Calculated properties

[r2SCAN+D3(BJ)-ATM] CsKNb2O6 [R3m]: formation energy from the elements = -2.7 eV/atom
[revTPSS] Ti3Ir2Pt [P4/mmm]: formation energy from the elements = -0.9 eV/atom
[WC] Ta2VC3 [P-3m1]: formation energy from the elements = -0.6 eV/atom
[DFT (PBEsol)] ordered Cd0.75Zn0.25O [Pm]: formation energy from the elements = -1.1 eV/atom
[r2SCAN+D3(BJ)] InAl2As3 [Pmn21] (remark: doubtful: it includes the strain energy of another functional's geometry): formation energy from the elements = -0.5 eV/atom
[DFT-LDA] YV2Sn2 [I4/mmm]: formation energy from the elements = -0.2 eV/atom
[optB88-vdW] Nb3VZn2C2 [P3m1] (remark: doubtful: it includes the strain energy of another functional's geometry): formation energy from the elements = -0.4 eV/atom
[HSE06 hybrid DFT] ordered Sn0.4Si0.1Ge0.5 [Imm2]: formation energy from the elements = 0.1 eV/atom
[SCAN+rVV10] Ga4AlN2As3 [R3m] (remark: doubtful: it includes the strain energy of another functional's geometry): formation energy from the elements = -0.3 eV/atom
[SCAN] HfZrN2O [I4mm] (remark: doubtful: it includes the strain energy of another functional's geometry): formation energy from the elements = -2.5 eV/atom
[SevenNet-0 (machine-learned potential)] LiGaSSe [I212121]: formation energy from the elements = -1.0 eV/atom
[DFT (PBEsol)] Hg4ZnS4Te [Imm2]: formation energy from the elements = -0.3 eV/atom
[DFT (PBEsol)] TiNb2N3 [Cm]: formation energy from the elements = -1.4 eV/atom
[DFT (PBEsol)] Y3Ru2Zn [P4/mmm]: formation energy from the elements = -0.3 eV/atom
[r2SCAN meta-GGA] Mg3Er [Fm-3m]: formation energy from the elements = -0.1 eV/atom
[r2SCAN meta-GGA] ZrMn2O6 [P-31m] (remark: not the ground state): formation energy from the elements = -2.6 eV/atom